Sr2InPaO6 in P21/c by r²SCAN → ρ_calc 6.87 g/cc, energy relative to the most stable decomposition products -10 meV per atom, energy of cohesion 6.08 eV per atom
CaY2Al6 in I41/amd by r²SCAN → ρ_calc 3.43 g/cc, energy relative to the most stable decomposition products 11 meV per atom, energy of cohesion 4.04 eV per atom, D(EF) 0.59 per eV per atom
CaCuO2 in P4/mmm, #123 by r2SCAN+U → ρ_calc 4.82 g/cc, energy relative to the most stable decomposition products 13 meV per atom
Ag4AlGa3Te8 in P-4, #81 by r2SCAN+rVV10 → ρ_calc 5.81 g/cc, energy relative to the most stable decomposition products 0 meV per atom, energy of cohesion 3.17 eV per atom
Sr5Si2N6 in C2/c by r²SCAN → ρ_calc 4.45 g/cc, energy relative to the most stable decomposition products -57 meV per atom, energy of cohesion 4.81 eV per atom
BaKPd6 in P-6m2, #187 by r²SCAN → ρ_calc 8.51 g/cc, energy relative to the most stable decomposition products 41 meV per atom, energy of cohesion 3.70 eV per atom, D(EF) 0.93 per eV per atom
CsScO2 in P63/mmc by r2SCAN+rVV10 → ρ_calc 5.47 g/cc, energy relative to the most stable decomposition products 77 meV per atom, energy of cohesion 5.56 eV per atom
TlAlHf2O7 in Cmcm by r2SCAN+rVV10 → ρ_calc 9.70 g/cc, energy of cohesion 6.56 eV per atom
As4S30 in R3, #146 by r2SCAN+rVV10 → ρ_calc 2.23 g/cc, energy relative to the most stable decomposition products 38 meV per atom, energy of cohesion 3.09 eV per atom
Fe3Na3O12Te2 garnet by r2SCAN+rVV10 → ρ_calc 4.67 g/cc, energy relative to the most stable decomposition products -16 meV per atom, energy of cohesion 4.49 eV per atom
MgTe2O5 in Pbcn by r²SCAN → ρ_calc 5.11 g/cc, energy relative to the most stable decomposition products 10 meV per atom, energy of cohesion 4.16 eV per atom
Ca3YSc8O16 in Pm by r²SCAN → ρ_calc 4.18 g/cc, energy relative to the most stable decomposition products 15 meV per atom, energy of cohesion 6.81 eV per atom, D(EF) 0.10 per eV per atom
In2KTi2W3 in P4/nmm, #129 by r2SCAN+rVV10 → ρ_calc 7.75 g/cc, energy relative to the most stable decomposition products 139 meV per atom, energy of cohesion 5.18 eV per atom, D(EF) 0.67 per eV per atom
silicon in P-3m1, #164 by r²SCAN → ρ_calc 2.33 g/cc, energy relative to the most stable decomposition products 95 meV per atom, energy of cohesion 4.57 eV per atom, D(EF) 0.12 per eV per atom; vs experiment: Si (Fd-3m): density = 2328 kg/m³ (300 K, n-type); Si (diamond, Fd-3m): cohesive energy = 4.66 eV per atom (0 K)
gadolinium molybdate in P2_13, #198 by r²SCAN → ρ_calc 3.40 g/cc, energy relative to the most stable decomposition products 26 meV per atom, energy of cohesion 6.15 eV per atom; vs experiment: Gd2Mo3O12 (phase not stated): density = 4.6 g/cm³
Au3GaAl8 in Pm-3m by r²SCAN → ρ_calc 6.72 g/cc, energy relative to the most stable decomposition products 0 meV per atom, energy of cohesion 3.85 eV per atom, D(EF) 0.24 per eV per atom